{"formula": "V2N", "sg": "P-31m", "case": "Mn migration by the vacancy mechanism, on V's site, paired with a vacancy of V", "xc": "PBEsol on r²SCAN geometries", "remark": "the same calculation in r2SCAN missed its lab check", "activation energy of diffusion at a fixed vacancy concentration [eV]": 2.08}
{"formula": "bare ZrN(100)", "case": "ordered monolayer of the amine C4H11N (R-NH2 → RNH2*, R = butyl), 4.77 molecules per nm², 1 per cell", "xc": "optB88-vdW on rev-vdW-DF2 geometries", "remark": "not checked against measurements", "reaction energy per molecule (from the uncoated surface and the gas, negative if favourable) [eV]": -1.36}
{"formula": "Bi-doped β-Ga2O3 (C2/m, 4.17% of Ga sites substituted, 1.6×10²¹ cm⁻³)", "case": "periodically repeated neutral dopants, site with 6 O neighbors and point symmetry m, r2SCAN lattice constants of the pristine host, no SOC", "xc": "DFT-r2SCAN", "remark": "not checked against measurements", "theoretical mean energy of the Bi s level in the gap (above the valence band edge) [eV]": 1.35, "theoretical bottom of the Bi s level in the gap (above the valence band edge) [eV]": 1.18, "theoretical top of the Bi s level in the gap (above the valence band edge) [eV]": 1.42, "filling of the Bi s level in the gap [%]": 100, "share on Bi of the Bi s level in the gap [%]": 28}
{"formula": "non-crystalline In-Ga oxide of metal composition In:Ga = 1:2", "case": "Ga atom (with a share of the trapped electrons; neighbours O at 1.87, 1.97 and 2.11 Å; nearest metal In at 2.64 Å; 1.78 Å from the defect) at an O vacancy (charge 0; the missing O was bonded to 2 In and 1 Ga; nearest metals In at 1.6 Å, Ga at 1.8 Å, In at 2.7 Å, Ga at 3.0 Å and Ga at 3.3 Å)", "xc": "r²SCAN ΔSCF", "remark": "not checked against measurements; a learned potential made the glass", "core-level Ga 2p binding-energy shift (relative to its element's mean in the defect-free film) [eV]": -0.13}
{"formula": "O vacancy near the interface of an amorphous HfO2 layer on a MoS2 monolayer", "case": "6.1 Å into the amorphous HfO2 from interface 1, total charge +2, reaction: H in the O vacancy + H on a nearby anion → the vacancy + H2", "xc": "HISS", "remark": "one path at one site in one model; the reactants have a lower arrangement; not checked against measurements", "forward barrier [eV]": 0.47}
{"formula": "amorphous InGaZnO4 with 6.9 OH/nm²", "case": "band of the antisymmetric C-H stretch of CH3 bonded to Sn (6 modes per cell) at the reacting site before the step O-SnMe3* + H2O → O-SnMe2(OH)* + CH4 (earlier: SnMe4 binds at O-H and loses Me as CH4), computational cell 1.2 nm² in area", "xc": "rev-vdW-DF2", "remark": "such values missed their lab check in r2SCAN+rVV10; one small patch, and a learned potential made the glass", "harmonic wavenumber (intensity-weighted mean) [cm-1]": 3048}
{"formula": "germanium (100) surface in the 2×1 reconstruction with one hydrogen atom bonded to each dimer atom", "case": "Zr atom (in C6H18N3Zr; bonded to 3 N, and to Ge of the surface) of the adsorbed product of the step Ge-H* + Zr(NMe2)4 → Ge-Zr(NMe2)3* + HNMe2, adsorbed at an areal density of 0.78/nm²", "xc": "PBEsol ΔSCF on r²SCAN+rVV10 geometries", "remark": "its lab check passed, but had no case like this; its calibration, in a metal, may not carry over; the product may have lower forms; less sure for a transition metal in a compound", "core-level Zr 3d5/2 binding energy (from the vacuum level of the adsorbate-free surface, calibrated to one measured line) [eV]": 184.81}
{"formula": "clean Ru(0001)", "case": "C atom (bonded to H and 2 C, and to 3 Ru of the surface; one of 2 alike) of intact adsorbed NiCp2, adsorbed at an areal density of 0.99/nm²", "xc": "r²SCAN on r²SCAN+rVV10 geometries", "remark": "partly dissociated, with a bond stretched by over 18%", "Bader charge of C (ground state) [e]": -0.20, "Bader charge of C (with the core hole, counting its charge) [e]": -1.18, "adsorbate's gain of Bader electrons with the core hole (which overstates the charge transfer)": 0.86, "range of the initial-state C 1s shifts over the like atoms (highest less lowest) [eV]": 0.11}